Calculated properties

formula, space group, system, functional, result
Li3Ta4S8, P-3m1, -, r2SCAN+rVV10, total magnetic moment per atom 0.00 Bohr magnetons per atom
Mg2ZnO3, Immm, -, r²SCAN, modulus of rigidity (G) 110 GPa; modulus of elasticity in tension 274 GPa
P3O7, Cc, -, r2SCAN+rVV10, computed electronic band gap 6.11 eV
MnRu, Pm-3m, (211) surface, r²SCAN, work function 4.16 eV
BaAu2NbS4, I222, -, r²SCAN, D_calc 5.94 g cm⁻³; E_hull (compound itself excluded from the hull) 143 meV atom⁻¹; cohesive energy 4.40 eV per atom
Ti3Ni5B2, P4/mbm, -, r²SCAN, enthalpy of formation -0.46 eV per atom
Fe2Co3Sn, P-3m1, -, r²SCAN, increase in the magnetic moments when the cell volume grows by 1% 0.28 %
Cr3B7O13Br, F-43c, -, r²SCAN, enthalpy of formation -2.39 eV per atom